[ωB97M-V//ωB97X-D3(BJ)] gaseous HfF, name: hafnium monofluoride (remark: not checked against measurements; spin-contaminated): vertical ionization energy = 7.24 eV, adiabatic ionization energy = 7.15 eV
[LAK] ScRhSi₂ in Pnma, r2SCAN structure, axes b < a < c: mean Fermi velocity = 5.24 ×10⁵ m/s
[DFT-r2SCAN] α-quartz SiO2 in P3221, vacancy of Si next to interstitial Li, in its lowest form at each charge (remark: the supercell may bias an open shell's anisotropy; not checked against measurements): slope of the formation energy with tensile biaxial strain in the (001) plane (charge -2, Fermi level at the valence band top) = -88 meV/%, slope of the formation energy with tensile strain under uniaxial stress along [100] (charge -2, Fermi level at the valence band top, minimum over orientations) = -70 meV/%, slope of the formation energy with tensile strain under uniaxial stress along [100] (charge -2, Fermi level at the valence band top, maximum over orientations) = -5 meV/%
[DD-r2SCAN] InGaZnO₄ in P2/m, vacancy–Hf defect pair (V_Ga–Hf_In), with its cations ordered, in its lowest form at each charge (remark: the supercell may bias an open shell's anisotropy; not checked against measurements): lowest principal value of the elastic dipole (positive if it expands the crystal) (charge -1, Fermi level at the valence band top) = -1.1 eV, middle principal value of the elastic dipole (positive if it expands the crystal) (charge -1, Fermi level at the valence band top) = 4.4 eV, highest principal value of the elastic dipole (positive if it expands the crystal) (charge -1, Fermi level at the valence band top) = 9.0 eV
[DFT-PBEsol] diffusion of the Al vacancy in bulk CsCl-type RhAl (remark: not checked against measurements): migration barrier = 2.15 eV
[a collision-limit estimate on ωB97M(2)//PBE0-D3(BJ)] gas-phase reaction GaH3(NH3) → GaH3 + NH3 (remark: not checked against measurements): log10 of an upper bound on the high-pressure rate constant in s⁻¹ (200 °C) = 7.3, log10 of an upper bound on the high-pressure rate constant in s⁻¹ (300 °C) = 8.9, log10 of an upper bound on the high-pressure rate constant in s⁻¹ (400 °C) = 10.0
[DFT-PBEsol] single Al vacancy at the Al-terminated NiAl(210) surface (CsCl type), ideal cut, lowest-energy termination (remark: not checked against measurements): effective formation energy (against the bulk, stoichiometric crystal at 300 °C) = 0.50 eV
[DFT-r2SCAN] TiSi in Pnma, slip on (010) with slip vector [001], between atomic planes 1.82 Å apart, axes b < c < a (remark: not checked against measurements; this method probably overstates the magnetism): unstable stacking fault energy (relaxed only along the normal) = 2256 mJ/m², fraction of the slip at the energy's maximum (relaxed only along the normal) = 0.31, greatest restoring stress (relaxed only along the normal) = 22.75 GPa
[PBE0-D3(BJ)//ωB97X-D3(BJ)] abstraction CoCl₂(g) + H(g) → CoCl(g) + HCl(g) (remark: the same calculation in ωB97M-V missed its lab check on transition metals' reaction enthalpies): reaction enthalpy at 298 K = -22.1 kJ/mol
[scalar-relativistic r2SCAN] single gas-phase pair of neutral P and Nb atoms, lowest electronic state found, classical scattering by the repulsive part of the potential, P striking Nb at rest, by laboratory energy (remark: not checked against measurements): nuclear stopping cross section (at 133 eV) = 192 eV Å², nuclear stopping cross section (at 400 eV) = 348 eV Å², nuclear stopping cross section (at 1333 eV) = 565 eV Å², nuclear stopping cross section (at 4000 eV) = 812 eV Å²
[DFT-r2SCAN] F-43m SiGe with [C_Ge] = 1.5×10²¹ cm⁻³ (6.25% of Ge sites), ordered alloy, periodic array of neutral dopants, at the undoped r2SCAN lattice, no spin-orbit coupling (remark: not checked against measurements): calculated band gap of the undoped host = 0.774 eV
[B3LYP-D4/C-PCM] the third transition state in the aqueous cleavage of the Zr-O bond of Zr(OH)3-OZr(OH)3 (a cluster model of ZrO2) by HF2⁻, 3 further explicit waters, etchant at 1 mol/L, a path on which the metal first binds the new group; at this point: 2 H transfers: Zr-O distance (bond to the leaving group) = 2.092 Å, magnitude of the imaginary frequency = 1003 cm-1
[rev-vdW-DF2] solid Cr(C6H6)2, molecular crystal, space group Pa-3, 4 formula units per primitive cell: density = 1.597 g/cm³, lattice constant = 9.532 Å, lowest optical phonon wavenumber at Γ = 46 cm-1
[ωB97M-V//ωB97X-D3(BJ)] the gas-phase dissociative ionization e⁻ + Hdmap → (CH3)2NCH2CHCH3⁺ (rearranged) + OH + 2 e⁻, parent molecule: 1-dimethylamino-2-propanol: thermochemical threshold energy at 0 K = 8.90 eV
[rev-vdW-DF2] reaction Ir(EtCp)* → Ir* + (EtCp)* on Ir(211) (remark: this method puts whole depositions too far uphill): reaction energy (each species adsorbed separately) = 0.04 eV
[rev-vdW-DF2] elementary step C₂H₅* + * → CH₃* + CH₂* on Rh(211): C-C distance in the transition state (breaking bond) = 1.98 Å, magnitude of the transition state's imaginary frequency (rigid slab) = 494 cm-1, net Bader charge on the adsorbate in the transition state = -0.17 e, zero-point correction to the forward barrier = -0.08 eV
[DFT-PBEsol] clean (111) surface of copper, band of the bend of CH bonded to two C (mixed with the bend of CH bonded to two C and Cu; bend of NH bonded to C and two Cu; the 2nd highest in wavenumber of 8 such; one mode per cell) at the reacting site after the step aniline → NHPh* + H* (aniline dissociates at a bond to H), 0.9 nm² cell (remark: not checked against measurements; the product may have lower forms): infrared intensity (per cell, field normal to the surface) = 0.8 km/mol
[RPBE] RhSi in Pnma, substitutional Rh on the Si sublattice paired with a single Si vacancy (remark: not checked against measurements): binding energy (positive if they attract) (Si vacancy and Rh on Si's site) = 0.50 eV
[r2SCAN + Landauer transport] the asymmetric 43.2° grain boundary (5 -8 4)/(-10 -2 1) (Σ35) in fluorite AuAl2 (remark: this method missed its lab check on pure metals' clean boundaries; may not be converged): specific resistance = 1.15 fΩ m², mean electron reflection probability (incident from the (5 -8 4) grain) = 46.0 %, mean electron reflection probability (incident from the (-10 -2 1) grain) = 45.6 %, Landauer conductance per area = 0.3999 ×10¹⁵ S/m²
[a collision-limit estimate on r2SCAN-D4//PBE0-D3(BJ)] gas-phase reaction [GaI3]2 → 2 GaI3 (remark: not checked against measurements): log10 of an upper bound on the high-pressure rate constant in s⁻¹ (200 °C) = 11.2, log10 of an upper bound on the high-pressure rate constant in s⁻¹ (300 °C) = 12.6
[ωB97M-V/SMD//B3LYP-D4] third transition state in the aqueous cleavage of the Si-O bond of SiF2-O in the ring SiF2O(SiH2O)3 (a cluster model of SiO2) by HF with H3O⁺, 3 further explicit waters, etchant at 1 mol/L, its parts already together, associative path; at this point: Si-O breaks: Si-O Wiberg bond order (bond to the leaving group) = 0.24, intrinsic atomic orbital charge on the central Si = 2.06 e, intrinsic atomic orbital charge on the leaving O = -0.86 e
[RPBE//r2SCAN+rVV10] clean hexagonal La₂O₃(0001) surface, reaction La* + WF6(g) → [1 W in La's place, with 3 F adsorbed]* + LaF3(g) at a top La atom (originally bonded to 6 O), 1.20 nm² cell (remark: not checked against measurements): reaction energy of the conversion = -3.71 eV
[r2SCAN+rVV10] polar Pca2₁ ZrO₂ with cation-site Al and anion-site F fractions of 12.5% and 6.25% respectively, stress-free, one quasi-random Zr28Al4O60F4 cell, single domain, axis 1 the long one and 3 along the polarization as counted from fluorite (remark: not checked against measurements; the polar phase is strongly distorted; a more distorted form of the stress-free polar phase is lower): elastic constant C11 = 253 GPa, elastic constant C22 = 372 GPa, elastic constant C33 = 359 GPa, elastic constant C23 = 138 GPa, elastic constant C13 = 71 GPa, elastic constant C12 = 115 GPa
[DFT-r2SCAN] Y-doped polar orthorhombic ZrO₂ (Pca2₁) with Y on 6.25% of cation sites and charge-compensating vacancies on 1.56% of O sites, (111) film at -3% biaxial strain, one quasi-random Zr30Y2O63 cell, lowest unconstrained path found for polarization reversal in 32 formula units (remark: not checked against measurements; the path passes a structure below both polar states): switching barrier = 15.3 meV per formula unit
[PBEsol + Boltzmann transport with a constant mean free path] beta-LiAg in Pm3̄m, r2SCAN structure (remark: the same calculation in r2SCAN missed its lab check): ordinary weak-field Hall coefficient at 295 K (negative if electron-like) = -1.24 ×10⁻¹⁰ m³/C
[r2SCAN-D4/SMD//B3LYP-D4] Ge–O bond cleavage in Ge(OGeH₃)(OH)₂-OGeH₃ (a cluster model of GeO₂) by F⁻ in aqueous solution, 3 further explicit waters, etchant at 1 mol/L, associative path (remark: this method missed its lab check): Gibbs energy barrier at 25 °C (largest rise from the reactants or any minimum reached first) = 51.6 kJ/mol, log10 of the Eyring rate per bond in s⁻¹ (25 °C, 1 mol/L of etchant) = 3.7
[PBEsol (partly with r2SCAN force constants) + T-matrix and Boltzmann transport] diamond cubic Si in Fd3̄m, substitutional Fe impurity (Fe_Si), charge -1, 1 unpaired electron, no free-carrier scattering, 1e20 defects/cm³ (remark: the same calculation in r2SCAN missed its lab check on dopants that give free carriers; leaves out scattering by the defect's spin or reorientation; rough, as its electronic state depends on the k-points): mean phonon-defect scattering rate (1 THz) = 11 ns⁻¹, mean phonon-defect scattering rate (1.5 THz) = 640 ns⁻¹, mean phonon-defect scattering rate (2 THz) = 150 ns⁻¹, mean phonon-defect scattering rate (3 THz) = 120 ns⁻¹, mean phonon-defect scattering rate (4 THz) = 110 ns⁻¹, mean phonon-defect scattering rate (6 THz) = 97 ns⁻¹
[ωB97M-V/SMD//B3LYP-D4] silicon–hydrogen bond hydrolysis in Si(OH)₂F-H by liquid water, 3 further explicit waters, in pure water, associative path (remark: this method missed its lab check): electronic energy of the reactant complex relative to the separated reactants = -39.7 kJ/mol, electronic energy of the first transition state relative to the separated reactants (Si-O forms and 2 H transfers) = 10.8 kJ/mol, electronic energy of the intermediate relative to the separated reactants (adduct) = -2.1 kJ/mol, electronic energy of the second transition state relative to the separated reactants (Si-H breaks and H transfer) = 36.5 kJ/mol, electronic energy of the product complex relative to the separated reactants = -99.0 kJ/mol
[B2GP-PLYP-D3(BJ)//ωB97X-D3(BJ)] gas-phase dissociative electron attachment e⁻ + Ir(chd) → Ir⁻ + chd, chd: 1,3-cyclohexadiene (remark: not checked against measurements): thermochemical threshold energy at 0 K = 1.08 eV
[transition-state theory on optB88-vdW//r2SCAN+rVV10] non-crystalline Al₂O₃ with 7.2 surface OH groups per square nanometer, reaction O-H* + Mo(NMe2)4 → O-Mo(NMe2)3* + HNMe2 (Mo(NMe2)4 = tetrakis(dimethylamido)molybdenum) at a full inhibitor layer of bis(dimethylamino)dimethylsilane (bound by SiMe2(NMe2)2 + H* → SiC4H12N* + C2H7N; 1.8 per nm²), less one molecule per cell,, 1.11 nm² cell, gas at 10 Pa (remark: not checked against measurements; an unconfirmed saddle; its electronic state is in doubt; one patch of a glass that a learned potential made; the slab has a lower form; with estimated vibrations): log10 of the net rate per site in s⁻¹, ignoring competing reactions (150 °C) = 4.1, log10 of the net rate per site in s⁻¹, ignoring competing reactions (250 °C) = 3.0, log10 of the net rate per site in s⁻¹, ignoring competing reactions (350 °C) = 1.6
[DFT-r2SCAN] V_O defect in the interface region of a-SiO₂ on a-InGaZnO₄, interface model 2, 4.4 Å into the amorphous InGaZnO4 from interface 2, at a site bonded to 1 Ga + 1 In + 1 Zn, Fermi level at the VBM of amorphous InGaZnO4, against O2 molecules (remark: one site in one model; a nearby site is lower; a lower state of another sort isn't counted; not checked against measurements): formation energy (charge +1) = 2.15 eV
[DFT-r2SCAN] Al₃Sc in Pm3̄m, freestanding 1.68-nm-diameter nanowire oriented along the [111] direction, 92 atoms per repeat, as Al69Sc23: mean change in bond length on relaxing from the ideal cut = -0.4 %, largest distance between nuclei across the wire = 16.1 Å